Computed values

DFT-HSE06 predicts that SrScAlSe4 (space group P4/nbm) has an average volume per atom of 28.8 Å³/atom.

DFT-r2SCAN predicts that Y2Pt (space group Pnma) (biaxially strained by +1% in the (100) plane) has a near-Fermi-level density of states (DOS, window half-width ≈ 0.4 eV) of 0.894 states/eV per atom, an energy relative to the unstrained structure of 1.703 meV/atom and a mean in-plane stress σ_∥ (positive = tensile) of 1.138 GPa.

DFT-PBEsol gives LiGaC (space group P63/mmc) an average volume per atom of 12.1 Å³/atom.

MACE-MPA-0 (machine-learned potential) predicts that BaNd2O4 (space group Cmcm) (remark: without LO-TO splitting) has a highest optical phonon frequency at Γ of 543 cm⁻¹.

r2SCAN+rVV10 predicts that Al3MoRu2 (space group P4/mmm) has a near-Fermi-level density of states (DOS, window half-width ≈ 0.2 eV) of 0.503 states/eV per atom.

DFT-PBEsol gives Co2Pt2Ni3 (space group C2/m) an average volume per atom of 11.9 Å³/atom.

DFT-r2SCAN gives BeTl2GeTe4 (space group I-42m) (ordering with I-42m symmetry, 33% of pairs unlike) a volumetric mass density of 6.904 g/cc, a ⟨d_NN⟩ of 2.744 angstrom, a unit-cell parameter a of 8.506 angstrom and a cell parameter along the c axis of 19.96 angstrom.

DFT-HSE06 gives C (space group C2/m) a calculated smallest direct gap of 5.961 eV. Experimentally, C (diamond, Fd-3m) has a smallest direct gap of 7.02 eV (single crystal, 295 K, reflectance).

DFT-r2SCAN gives Cd2HgSe3 (space group I4/mmm) an average volume per atom of 23.3 Å³/atom.

HSE06+D3(BJ) gives C8H12S4 (space group P-1) a calculated smallest direct gap of 2.708 eV.

DFT-r2SCAN gives VMnCo4Ga2 (space group R3m) (ordering with R3m symmetry, 25% of pairs unlike) an average volume per atom of 11.8 Å³/atom.

AK13 predicts that K2AlH5 (space group P4/mmm) has a calculated band-gap energy of 5.99 eV.